1. Mn5Te4 (I4/m): MACE-MPA-0 (machine-learned potential) E_form -0.12 eV per atom
2. Zn2CdSeTe2 (Cm), phosphorus substitutional on tellurium (PTe) (next to 2 Cd and 2 Zn), 1 in 12: r²SCAN+D4+SOC (remark: doubtful: it includes the strain energy of another functional's geometry) substitution energy 1.22 eV
3. MgPtPdAl (F-43m), (110) surface, 8.7 Å film: mBEEF calculated bandgap energy 0.00 eV
4. YScPt (P-62m), (10-10) surface, 12.2 Å film: HSE06 calculated bandgap energy 0.00 eV